First-principles data

Crystal, Symmetry, experiment, Functional, Result
TiFeCoGe, F-43m, -, DFT (r2SCAN), calculated density 7.99 g/cc; decomposition energy ΔE_d (compound minus competing phases) 76 meV per atom; cohesive energy (E_coh) 4.87 eV atom⁻¹; N(E_F) 0.27 per eV per atom
GdOs2B2, Fddd, -, DFT (r2SCAN), calculated density 12.64 g/cc; decomposition energy ΔE_d (compound minus competing phases) -65 meV per atom; cohesive energy (E_coh) 7.04 eV atom⁻¹; N(E_F) 0.29 per eV per atom
Cs2FeTiO4, I-4, -, DFT (PBE), calculated density 4.67 g/cc; cohesive energy (E_coh) 5.01 eV atom⁻¹
Tl2Pb2Te3, I-4, -, DFT (LDA), calculated density 9.17 g/cc
Rb2AgCuBr6, I4/mmm, -, r2SCAN+rVV10, calculated density 4.79 g/cc; decomposition energy ΔE_d (compound minus competing phases) -2 meV per atom; cohesive energy (E_coh) 2.84 eV atom⁻¹; N(E_F) 0.23 per eV per atom
Li2SO4·H2O, P21, density 2.06 g/cm³ (given as specific gravity), r2SCAN+rVV10, calculated density 2.15 g/cc; decomposition energy ΔE_d (compound minus competing phases) -6 meV per atom; cohesive energy (E_coh) 4.30 eV atom⁻¹
Li2Lu2FeO5, P21/m, -, r2SCAN+U, calculated density 7.39 g/cc; decomposition energy ΔE_d (compound minus competing phases) 60 meV per atom
CsCl-type ScPt, -, -, DFT (r2SCAN), calculated density 11.25 g/cc; cohesive energy (E_coh) 6.16 eV atom⁻¹; N(E_F) 0.54 per eV per atom
bismuth oxysulfide (Bi2O2S), Cmce, -, r2SCAN+D4, calculated density 9.05 g/cc; decomposition energy ΔE_d (compound minus competing phases) -38 meV per atom
ThCl2F2, P2/c, -, r2SCAN+rVV10, calculated density 5.68 g/cc; decomposition energy ΔE_d (compound minus competing phases) 10 meV per atom; cohesive energy (E_coh) 5.66 eV atom⁻¹
ScCrI6, R3, -, r2SCAN+rVV10, calculated density 4.94 g/cc; decomposition energy ΔE_d (compound minus competing phases) 12 meV per atom; cohesive energy (E_coh) 3.11 eV atom⁻¹
Cs3Rb2(SCN)5, Cm, -, DFT (r2SCAN), calculated density 2.69 g/cc; decomposition energy ΔE_d (compound minus competing phases) 43 meV per atom; cohesive energy (E_coh) 4.54 eV atom⁻¹